First-principles data

formula  space group  system  functional  remark  result
Co3CrLa2P4  P-4m2  -  GGA-PBEsol  -  spin polarisation in the vicinity of the Fermi level 14.90 %; largest atomic spin magnetic moment 2.002 Bohr magnetons
NiPt2Co3Pd2  I-4m2  -0.75% (100) biaxial strain  HSE  -  spin polarisation in the vicinity of the Fermi level -26.72 %; largest atomic spin magnetic moment 2.540 Bohr magnetons
IrAgCuBr6  R3  +1.2% (0001) biaxial strain  rVV10  doubtful: the smearing may have much effect on the result  spin polarisation in the vicinity of the Fermi level -38.25 %; largest atomic spin magnetic moment 0.291 Bohr magnetons
PdPt2Fe8Mn  Amm2  shear strain of +6.75% between the [001] and [010] directions  GGA-PBEsol  not the ground state  spin polarisation in the vicinity of the Fermi level -27.25 %; largest atomic spin magnetic moment 3.120 Bohr magnetons; E(ε) − E(0) 0.113 meV/atom; shear stress 0.055 GPa
MoCo3B2  P6/mmm  on the lattice of NbCo3B2  r²SCAN  -  spin polarisation in the vicinity of the Fermi level 17.66 %; largest atomic spin magnetic moment 0.453 Bohr magnetons
TiY3N  Pm-3m  -  GGA-PBEsol  -  spin polarisation in the vicinity of the Fermi level 14.39 %
SnCoIn2  P63/mmc  -  GGA-PBEsol  -  spin polarisation in the vicinity of the Fermi level -5.12 %
Ir2FeHf3  P4/mmm  +1.2% (001) biaxial strain  LDA  -  spin polarisation in the vicinity of the Fermi level 23.51 %; largest atomic spin magnetic moment 1.029 Bohr magnetons
FeTi2N  P63/mmc  in the Hf2FeN lattice  GGA-PBEsol  -  spin polarisation in the vicinity of the Fermi level -13.76 %; largest atomic spin magnetic moment 2.088 Bohr magnetons; orbital magnetic moment μL of the most magnetic species 0.081 Bohr magnetons
CaRhCoP2  I-4m2  +1.5% biaxial strain in the (100) plane, other dimensions held  N12  -  spin polarisation in the vicinity of the Fermi level 17.43 %; largest atomic spin magnetic moment 0.563 Bohr magnetons
Mn4Pt7  P-1  -  r²SCAN  not the ground state  spin polarisation in the vicinity of the Fermi level 10.01 %; largest atomic spin magnetic moment 4.081 Bohr magnetons
Pt2Ni3  Immm  -  GGA-PBEsol  -  spin polarisation in the vicinity of the Fermi level -59.04 %
AlFe2Ge  Fmm2  moments aligned ferromagnetically  BEEF-vdW  doubtful  spin polarisation in the vicinity of the Fermi level -8.94 %
Al4Co5Si  P4/mmm  -  r²SCAN  doubtful  spin polarisation in the vicinity of the Fermi level 56.44 %
Ru5FeSi4  P4/mmm  -  HSE  not the ground state  spin polarisation in the vicinity of the Fermi level 2.77 %; largest atomic spin magnetic moment 3.670 Bohr magnetons
CoRh4La2As3  P-4m2  -  GGA-PBEsol  doubtful  spin polarisation in the vicinity of the Fermi level -21.73 %; largest atomic spin magnetic moment 1.720 Bohr magnetons